Computed values

amorphous InGaZnO4 (cooled at 270 K/ps), O atom (bonded to 1 In, 1 Ga and 1 Zn; to 2 In, 1 Ga and 1 Zn without the defect; 3.99 Å from the defect) at an O vacancy holding two H (charge +2; as one H on metal and a hydroxyl; the missing O was bonded to 2 Ga and 1 Zn; nearest metals Ga at 1.8 Å, Zn at 1.9 Å, Ga at 2.4 Å, In at 2.8 Å and Zn at 3.6 Å)
functional: LAK on r²SCAN geometries
remark: such values missed their lab check; a learned potential made the glass; includes a lasting rearrangement of the glass
electric quadrupole coupling constant C_Q of the O-17 nucleus: 3.77 MHz